Simulation summary

1. MnPt2Al (space group P4/mmm), (110) face, t_film = 8.0 Å: DFT-PBEsol (remark: not the ground state) workfunction 4.8 eV
2. Sc3Ru3BP2 (space group P-62m): DFT-PBEsol formation enthalpy -1.1 eV per atom
3. antiperovskite Ca3SnO, substitutional lanthanum on the calcium site, substitution level 1/21: AM05 computed energy gap between occupied and unoccupied states 0.000 eV
4. Hg2Zn5Te7 (space group I-4m2), substitutional bismuth on the zinc site (site 1 of 3), substitution level 1/10: MVS computed widest gap in the density of states around EF 1.440 eV, computed energy gap between occupied and unoccupied states 0.000 eV
5. SrCa2Au3 (space group P4/mmm): DFT-r2SCAN DOS within ~0.2 eV of EF 0.649 states/eV per atom
6. SrAg3Ga9 (space group P-1), neutral Ga vacancy (site 4 of 5), 26-atom cell, from the pure elements: SevenNet-l3i5 (machine-learned potential) (remark: doubtful: a label or description may not fit the structure that was computed) defect formation enthalpy ΔHf -0.2 eV
7. ReSTe (space group F-43m), substitutional cadmium on the rhenium site, substitution level 1/16: r2SCAN+D3(BJ)-ATM (remark: doubtful) substitution energy E_sub 2.2 eV
8. NbC (space group P-6m2): r2SCAN+rVV10 DOS within ~0.4 eV of EF 0.716 states/eV per atom
9. Heusler TiNi2Ga (space group Fm-3m): HLE17 DOS within ~0.2 eV of EF 0.895 states/eV per atom, Fermi-surface average of vF 2.644 10⁵ m/s
10. FeIn2Se4 (space group I-42m): DFT-PBEsol volume 27 A^3/atom
11. Ag2Cr2TiSe6 (space group P-31m): PBEsol+DMFT largest long-lived d-shell local moment in the paramagnetic state 3.256 μB, largest instantaneous d-shell magnetic moment 3.464 μB
12. VPd12Ag3 (space group P4/mmm), neutral Pd vacancy (site 2 of 5), 32-atom cell, from the pure elements: DFT-r2SCAN defect formation enthalpy ΔHf 1.1 eV